Computed values

HfBe2(11-20) surface [P6/mmm, hexagonal], 3.8 Å thick
functional: optB86b-vdW
D(E) averaged from about 0.2 eV below to about 0.2 eV above EF: 1.107 states/eV per atom

PtPu [Cmcm, orthorhombic]
functional: PBEsol
D(E) averaged from about 0.2 eV below to about 0.2 eV above EF: 3.707 states/eV per atom
mean Fermi speed: 0.974 10⁵ m/s
spin polarization ratio near the Fermi energy: 87.36 %
largest single-site spin moment (m_max): 4.809 μB

Y4CTe2(1 1 0) surface [C2/m, monoclinic], 10.9 Å thick
functional: BEEF-vdW
D(E) averaged from about 0.2 eV below to about 0.2 eV above EF: 0.701 states/eV per atom

AlCu3Ag2, (001)-oriented slab, ~13 Å thick, indexed on the ordered crystal's axes, outermost Ag replaced by Ni
functional: PBEsol
D(E) averaged from about 0.2 eV below to about 0.2 eV above EF: 0.466 states/eV per atom

ZnPdNbTi(1 1 0) surface [P4mm, tetragonal], 7.9 Å thick
functional: vdW-DF-cx
D(E) averaged from about 0.2 eV below to about 0.2 eV above EF: 0.815 states/eV per atom

Ti4IrCu, (110) film, about 8 Å thick, with Li for the outermost Cu
functional: PBEsol
D(E) averaged from about 0.2 eV below to about 0.2 eV above EF: 1.065 states/eV per atom
spin polarization ratio near the Fermi energy: 8.27 %
largest single-site spin moment (m_max): 0.565 μB

Ga3Nb5(1 0 1) surface [I4/mcm, tetragonal], 9.0 Å thick
functional: BEEF-vdW
D(E) averaged from about 0.2 eV below to about 0.2 eV above EF: 0.922 states/eV per atom

Mg3Y3PtSi2 [P-62m], (10-10) surface, 18.6 Å film
functional: HISS+SOC
D(E) averaged from about 0.2 eV below to about 0.2 eV above EF: 0.222 states/eV per atom